a-InGaZnO (In:Ga:Zn = 3:1:1), O atom (bonded to 2 In and 1 Ga; 2.52 Å from the defect) at an O vacancy with one H 3.9 Å away (charge -1; as H on metal; the missing O was bonded to 2 In and 1 Zn; the metals nearest to the vacant site are Ga at 1.1 Å, Zn at 1.8 Å, Zn at 2.0 Å, In at 3.3 Å and Zn at 3.4 Å) / r2SCAN meta-GGA (remark: such values missed their lab check; a learned potential made the glass; it may ionize in a larger cell; metals trap two of the electrons, and in HSE06 such forms are almost never as stable as charge +1) / quadrupole coupling C_Q of ¹⁷O: 5.24 MHz / field-gradient asymmetry η: 0.62
ferroelectric LiTaO3, interstitial Co (Co_i) / r2SCAN meta-GGA / Bader charge of the Co atom (defect charge +4): 1.61 e / Bader charge of the Co atom (defect charge +3): 1.41 e / Bader charge of the Co atom (defect charge +2): 1.30 e / Bader charge of the Co atom (defect charge +1): 0.92 e
β-Si3N4(0001) with 6.0 NH2 and 6.0 NH per nm², band of the bend of NH bonded to two Si (2 modes per cell) at the reacting site before the step N-H* + SiHCl3 → N-SiHCl2* + HCl, 1.5 nm² cell / rev-vdW-DF2 (remark: such values missed their lab check in r2SCAN+rVV10) / harmonic wavenumber (intensity-weighted mean): 1185 cm-1
In2O3 (amorphous), O atom (bonded to 4 In at 2.15 to 2.23 Å), defect-free quenched configuration #6 / r2SCAN meta-GGA (remark: such values missed their lab check; a learned potential made the glass) / quadrupole coupling C_Q of ¹⁷O: 1.28 MHz / field-gradient asymmetry η: 0.43
bulk GaP (F-43m) in which 1.56% of the gallium sites are occupied by beryllium (impurity density 3.9×10²⁰ cm⁻³), periodic dopants in the neutral charge state, lattice vectors of the r2SCAN-relaxed undoped host, spin-orbit effects omitted / r2SCAN meta-GGA (remark: not checked against measurements) / Fermi level below the valence band edge (undoped host with as many holes in jellium): 0.137 eV
the aqueous cleavage of the Si-Si bond of SiH3-SiH3 (a cluster model of silicon) by NH2O⁻, 3 further explicit waters, etchant at 1 mol/L, associative path / ωB97M-V/SMD//B3LYP-D4 (remark: this method missed its lab check; the change with temperature is unreliable) / Gibbs energy barrier at 80 °C (largest rise from the reactants or any minimum reached first): 47.0 kJ/mol / log10 of the Eyring rate per bond in s⁻¹ (80 °C, 1 mol/L of etchant): 5.9
substitutional Sn on the Ni site in amorphous Ni50Zr50, averaged over sites / RPBE on r2SCAN geometries (remark: not checked against measurements; a learned potential made the glass; only 2 sites gave a value) / substitution energy (against bulk Sn and bulk Ni): 0.52 eV
PF3 adsorbed on Ni-terminated δ-Ni2Si(100) (axes b < a < c) precovered with 1.9 PF3 per nm², 1.05 nm² of surface per periodic cell / rev-vdW-DF2 / net Bader charge on the adsorbate: 0.00 e / work function change on adsorption: 0.12 eV / highest harmonic wavenumber of the adsorbate: 835 cm-1
aluminum nitride (AlN), C–Mg complex (CN–MgAl), charge -1, spin 1/2, about C3v symmetry, nucleus: Al with 3 N at 1.89 to 1.92 Å and 1 C at 1.91 Å, 1.91 Å from the atom with the most spin, mean of 3 alike / r2SCAN on HSE06 geometries (remark: the isotropic part lacks core polarization) / isotropic ²⁷Al hyperfine coupling a: -31.8 MHz / axial ²⁷Al hyperfine coupling b (A∥ = a + 2b): 1.63 MHz
molybdenum silicide (MoSi2) (I4/mmm), vacancy-assisted Pd migration, substitutional on the Si site, paired with V_Si / RPBE on r2SCAN geometries (remark: not checked against measurements; an upper bound; activation energies built on it missed their lab check) / migration barrier (within the (001) plane): 0.87 eV / upper bound on the migration barrier (in all three dimensions): 2.38 eV / top of the highest hop in which the guest moves (above the lowest guest-vacancy pair): 0.28 eV
the reaction Ni(cyclo[C(CHCH3)CHCHCHCH])* → Ni* + cyclo[C(CHCH3)CHCHCHCH]* on Al-terminated Ni2Al3(10-11) / RPBE//rev-vdW-DF2 (remark: this method puts whole depositions too far uphill) / reaction energy (each species adsorbed separately): 0.71 eV
hydroxylated m-HfO2(-111), OH_t = 2.3 nm⁻² and OH_br = 2.3 nm⁻² (t = terminal, br = bridging), reaction O-SiH2(NHtBu)* + H2O → O-SiH2(OH)* + tBuNH2 (co-reactant's ligand exchange; following O-H* + SiH2(NHtBu)2 → O-SiH2(NHtBu)* + tBuNH2; the grafted Si is bonded to two O of the surface), cell cross-section 1.31 nm² parallel to the surface / r2SCAN+rVV10 (remark: not checked against measurements; other bonds change too) / reaction energy (from the separated reactants to the separated products): -0.23 eV / reaction energy (from the separated reactants to the adsorbed products, before desorption): -1.10 eV / desorption energy of the gaseous product: 0.87 eV
2D heterojunction of monolayer MoSe2 and polar α-In2Se3-structured monolayer In2S3, 2×2 on √3×√3 R30°, polar layer lattice-matched by strain and polarized toward MoSe2, contact on its tetrahedral side / HSE06-D3(BJ) on r2SCAN+rVV10 geometries (remark: not checked against measurements) / electrostatic potential step (vacuum above minus below): 1.710 V
TaN (P-6m2), interstitial Br, Br takes a site of N and pushes that atom out, under 1 bar of Br2, if no compound forms / RPBE on rescaled r2SCAN geometries (remark: not checked against measurements; the small cell strains the interstitial, raising its energy) / log10 of the solubility in Br atoms per host atom (100 °C): -161.7 / log10 of the solubility in Br atoms per host atom (400 °C): -91.9 / log10 of the solubility in Br atoms per host atom (800 °C): -59.4
α-cristobalite SiO2(101) with a surface OCH3 density of 4.9 nm⁻², surface C atom (bonded to 3 H, and to Cl of the adsorbate; 0.4 Å above the adsorbate-free surface's top heavy atom) beside reacted BCl3 (split into BCl2 (on O) and CH3Cl (with CH3 from the slab, with no bond to the surface)), surface coverage 0.61 nm⁻² / r2SCAN ΔSCF on r2SCAN+rVV10 geometries (remark: its lab check passed, but had no case like this; other products may be lower) / core-level C 1s binding energy (from the vacuum level of the adsorbate-free surface, calibrated to one measured line): 290.79 eV
aqueous cleavage of the Si-O bond of Si(CH3)2-O in the ring Si(CH3)2O(SiH2O)3 (a cluster model of a low-k organosilicate) by water, in neat water with 3 additional explicit waters, direct route without adduct formation / PBE0-D3(BJ)/SMD//B3LYP-D4 (remark: this method missed its lab check; the change with temperature is unreliable) / log10 of the Eyring rate per bond in s⁻¹ (80 °C, in pure water): -7.7 / log10 of the Eyring rate per bond in s⁻¹ (160 °C, in pure water): -5.8